DFT results

When Tl3BS3 in P21/m is calculated with r2SCAN meta-GGA, the net magnetic moment is 0.00 μB per atom.